- anatase-type ZrO2 (space group I41/amd), at 4 GPa: HSE06+BSE E_b^exc of the direct-exciton ground state 0.523 eV, n(589 nm) with excitonic effects 2.147 [expt.: ZrO2 (phase not stated) at ambient pressure: refractive index = 2.13]
- H5NBr2 (space group Imm2), on the lattice of H5NCl2: HSE06+BSE E_b^exc of the direct-exciton ground state 0.928 eV, optical gap (lowest bright exciton) 5.072 eV, n(589 nm) with excitonic effects 1.910